Calculated properties

r2SCAN gives Pb as a dilute alloying solute in orthorhombic HfZr2N [Cmc2_1, #36] a heat of solution of Pb of 0.49 eV, a heat of solution of Pb at saturation of 1.45 eV and a change of volume by one atom of Pb of 1.2 Å³.